With B3LYP-D4/C-PCM, we obtain for the first intermediate in the aqueous cleavage of the Ga-O bond of Ga(OH)2(H2O)-OSn(OH)3 (a cluster model of an oxide of In, Ga, Zn or Sn, such as IGZO or ITO) by HF2⁻ (3 further explicit waters, etchant at 1 mol/L, a path on which the metal first binds the new group; at this point: with the bond whole and a new group other than water on the metal) a gallium–oxygen separation along the bond to the leaving group of 1.972 Å, a Ga–F distance to the incoming group of 1.894 Å and an angle θ between the newly formed bond and the bond to the leaving group (LG) of 88 °.